DFT results

We ran r²SCAN on KZrS2 (space group R-3m) and found that its permittivity at 633 nm (ε1) is 3.3 and its permittivity at 633 nm (ε2) is 0.51.

When HfZrPt (space group Fmmm) is calculated with r²SCAN, the permittivity at 633 nm (ε1) is -3.7 and the permittivity at 633 nm (ε2) is 22.

We ran r²SCAN on tetragonal Ti5Si2As (space group I4/mcm) and found that its permittivity at 633 nm (ε1) is 4.4 and its permittivity at 633 nm (ε2) is 17.

We ran r²SCAN on Mg4PdPt3 (space group R-3m) and found that its permittivity at 633 nm (ε1) is -11 and its permittivity at 633 nm (ε2) is 13.

When orthorhombic La3Zn (space group Immm) is calculated with r²SCAN, the permittivity at 633 nm (ε1) is -13 and the permittivity at 633 nm (ε2) is 25.

When orthorhombic TaFeNiRh (space group Pmmm) is calculated with r²SCAN, the permittivity at 633 nm (ε1) is 18 and the permittivity at 633 nm (ε2) is 39.

When orthorhombic Au3Bi2Sb (space group Cmcm) is calculated with r2SCAN+rVV10, the permittivity at 633 nm (ε1) is -9.6 and the permittivity at 633 nm (ε2) is 14.

When monoclinic Sc5HfN4 (space group C2/m) is calculated with r²SCAN, the permittivity at 633 nm (ε1) is -1.6 and the permittivity at 633 nm (ε2) is 11.

We ran r²SCAN on orthorhombic Ba2AuGe3 (space group Fmmm) and found that its permittivity at 633 nm (ε1) is 4.0 and its permittivity at 633 nm (ε2) is 16.

When hexagonal La2Pd7Al12 (space group P-6) is calculated with r²SCAN, the permittivity at 633 nm (ε1) is -0.21 and the permittivity at 633 nm (ε2) is 20.

We ran r²SCAN on orthorhombic TiV2B4 (space group Immm) and found that its permittivity at 633 nm (ε1) is 1.1 and its permittivity at 633 nm (ε2) is 21.

We ran r²SCAN on monoclinic CaNiIn (space group C2/m) and found that its permittivity at 633 nm (ε1) is -5.6 and its permittivity at 633 nm (ε2) is 14.